DFT results

At the HSE06 level, rhombohedral MgGeO₃ in R32, #155 (remark: doubtful) shows a hole effective mass mh* harmonically averaged over directions of 2.394 mₑ.

At the EAM (force field) level, rhombohedral CoFe₇ in R3̄m, #166 shows a frequency of the lowest Γ-point optical mode (negative values denote imaginary frequencies) of 139.8 cm^-1.

According to rigid-ion Morse (force field), trigonal Sn₂TiSr₂BaO₉ in P3m1, #156 has a bulk elastic modulus of 158 GPa.

At the PBEsol level, triclinic In₃AlN₂PAs in P1, #1 (-1% uniaxial strain along [001]) shows a frequency of the lowest Γ-point optical mode (negative values denote imaginary frequencies) of 75.10 cm^-1.

At the PBEsol level, LaOsSi3 in I4mm shows a frequency of the lowest Γ-point optical mode (negative values denote imaginary frequencies) of 121.6 cm^-1.

According to r2SCAN, orthorhombic Ir₄CaSrGe₄ in Cmmm, #65 has a volume per atom of 18 Å^3/atom.

According to PBEsol, rhombohedral ZnCdMgTe₃ in R3m, #160 has a bulk elastic modulus of 41 GPa.

At the PBEsol level, monoclinic RbCs₂Br₃F₆ in C2/m, #12 shows an average distance from Rb to its 6 nearest neighbors of 2.826 Å and an average distance from Cs to its 6 nearest neighbors of 2.995 Å.

At the OFR2 level, trigonal Nb₃Hf₂N₄ in P3̄m1, #164 shows a volume per atom of 12 Å^3/atom.

According to BEEF-vdW, monoclinic Pd₅Ge in C2/m, #12 has a volume per atom of 16 Å^3/atom.

According to PBEsol, tetragonal CdMgLa₁₀ in I4/mmm, #139 has a density of 6.553 g cm⁻³, a mean NN distance of 3.477 Å, a length of lattice vector a of 5.226 Å, a unit-cell edge length c of 28.32 Å and a mean first-shell distance at the La site of 3.622 Å.

According to SevenNet-l3i5+D3(BJ) (machine-learned potential), LuScSe2BrCl in Pmm2 (remark: without LO-TO splitting) has an ω_max(Γ) of 276 cm^-1.

According to r2SCAN, tetragonal ScCaSe₂ in P4/mmm, #123 (on the lattice of CaYSe2) has a resistivity–mean free path product in the basal plane of 18.19 10⁻¹⁶ Ω m² and a c-axis resistivity–mean free path product of 19.94 10⁻¹⁶ Ω m².

According to PBEsol, Mg2Zn3Te5 in I4/mmm has an E_form of -0.4 eV per atom.

At the MACE-MPA-0 (machine-learned potential) level, tetragonal SnCuPd₂ in I4/mmm, #139 (-4.5% biaxial strain in the (010) plane) shows a total energy per atom referenced to zero strain of 30.03 meV/atom and a direction-averaged in-plane stress σip (positive for tension) of -5.784 GPa.

At the r2SCAN-L level, InTi₂C MAX phase shows a DOS within ~0.2 eV of EF of 0.321 states/eV per atom.